First-principles data

[TPSS] SrAl2HfO6 [R32]: electron band mass = 0.61 m_e
[PBE+D3(BJ)] orthorhombic Mo3WS8 [No. 44], uniaxially strained by +0.75% along [001] (remark: doubtful): electron band mass = 0.58 m_e